Simulation summary

compound, system, functional, remark, minimum Cl-Hf distance between adsorbate Cl and surface Hf [Å], minimum Mo-O distance between adsorbate Mo and surface O [Å], largest Mo-Cl bond length change upon adsorption [Å]
"MoCl5 adsorbed on fluorinated monoclinic HfO2(001), with 7.6 bridging F per nm²", "coverage 0.95 per nm², intact", r2SCAN+rVV10, "one of several forms of this termination; the surface is metastable, as it has a lower form", 2.62, 1.94, 0.232